Calculations on Mg$_5$Ir$_6$Al (Immm) with DFT (r2SCAN) yield a bulk modulus of 169 GPa.